We ran r²SCAN+rVV10 on rev-vdW-DF2 geometries on an ordered monolayer of the phosphonic acid C11H23O3P (R-PO(OH)2 → RPO3H* + ½ H2, R = undec-10-enyl) on clean Cu(111) (1-molecule cell, 4.55 molecules/nm²) (remark: this kind of calculation missed its lab check; such changes were mostly too negative) and found that its coating-induced work function change is -0.72 eV.

When an ordered monolayer of the aminosilane C12H29NSi (O-H* + R-SiMe2(NMe2) → O-SiMe2R* + HNMe2, R = octyl) on OH-terminated α-Al2O3(0001) with a bridging OH density of 15.3 nm⁻² (2-molecule cell, 2.04 molecules/nm²) is calculated with optB88-vdW on rev-vdW-DF2 geometries (remark: this kind of calculation missed its lab check; such changes were mostly too negative), the work function shift ΔΦ on coating (vacuum-level step, excluding band bending) is 0.60 eV.

When an ordered monolayer of the phosphonic acid C10H6F17O3P (R-PO(OH)2 → RPO3H* + H*, R = 1H,1H,2H,2H-perfluorodecyl, H* on a surface anion) on bare monoclinic HfO2(-111) (2.29 molecules per nm², 1 per cell) is calculated with r²SCAN+rVV10 on rev-vdW-DF2 geometries (remark: this kind of calculation missed its lab check; such changes were mostly too negative; protons moved, so the layer isn't quite the equation's product), the work function shift ΔΦ on coating (vacuum-level step, excluding band bending) is 0.03 eV.

We ran BEEF-vdW on rev-vdW-DF2 geometries on an ordered monolayer of the carboxylic acid C12H24O2 (R-COOH → RCOO* + ½ H2, R = undecyl) on bare Ru(0001) (4.54 molecules per nm², 2 per cell) (remark: this kind of calculation missed its lab check; such changes were mostly too negative) and found that its coating-induced work function change is -1.37 eV.

When an ordered monolayer of the sulfonic acid C18H38O3S (R-SO3H → RSO3* + H*, R = octadecyl, H* on a surface anion) on bare (101) surface of anatase TiO2 (1-molecule cell, 2.58 molecules/nm²) is calculated with optB88-vdW on rev-vdW-DF2 geometries (remark: this kind of calculation missed its lab check; such changes were mostly too negative), the work function shift ΔΦ on coating (vacuum-level step, excluding band bending) is -0.13 eV.

We ran optB88-vdW on rev-vdW-DF2 geometries on an ordered monolayer of the carboxylic acid C13H10O2 (R-COOH → RCOO* + ½ H2, R = biphenyl-4-yl) on clean W(110) (2-molecule cell, 4.72 molecules/nm²) (remark: this kind of calculation missed its lab check; such changes were mostly too negative; noisy by about 0.05 eV) and found that its coating-induced work function change is -2.11 eV.